orthorhombic AlInPSb [Pmm2, #25]; PBEsol; unit-cell edge length a 4.203 Å; unit cell dimension b 4.271 Å; unit-cell edge length c 6.012 Å
monoclinic GaInO₃ [C2/m, #12]; SevenNet-0 (machine-learned potential); formation energy from the elements -1.76 eV atom⁻¹
cubic intermetallic PtCu₃(111) surface [Pm3̄m, #221], thickness t = 10.8 Å; PBE; E_surf 1.36 J m⁻²
monoclinic MoWS₃Se [Pm, #6]; PBE+D3(BJ); unit-cell edge length a 5.507 Å; unit cell dimension b 3.182 Å; unit-cell edge length c 12.29 Å; density 7.012 g/cm³; average nearest-neighbor distance ⟨dNN⟩ 2.422 Å; β (conventional cell) 90.04 degrees
monoclinic Zn₄MgSe₃Te₂ [Cm, #8]; PET-OMAD-S (machine-learned potential); polycrystalline shear modulus in the Voigt-Reuss-Hill approximation 22.12 GPa; Hill-averaged Young's modulus 58.15 GPa; ν (Hill average) 0.315
Al3BAs4 [R3m], neutral Al vacancy (site 3 of 3), 32-atom cell; PBEsol; average outward displacement of the defect's nearest neighbors -0.282 Å; maximum host-atom displacement 0.288 Å
ScVTe10 [Amm2], sheet, 1 layer; PBE+D3(BJ) (remark: doubtful); D(E) averaged from about 0.2 eV below to about 0.2 eV above EF 0.392 states/eV per atom
hexagonal ordered Ta₀.₅Nb₀.₅C(112̄0) surface [P6̄m2, #187], thickness t = 3.7 Å; PBEsol; average nearest-neighbor distance ⟨dNN⟩ 2.084 Å; film thickness (nucleus to nucleus) 2.946 Å; separation of the closest pair of atoms 1.999 Å